First-principles data

At the LAK on r²SCAN geometries level, a Ga atom (bonded to 4 O; 3.12 Å from the defect) at interstitial H (charge +1; as a hydroxyl; nearest metals Ga at 2.4 Å, Ga at 2.6 Å, Zn at 2.6 Å, Zn at 2.9 Å and Ga at 3.0 Å) in amorphous InGaZnO4 of low density (5.53 g/cm³) (remark: such values missed their lab check; a learned potential made the glass) shows a quadrupole coupling C_Q of ⁷¹Ga of 14.6 MHz.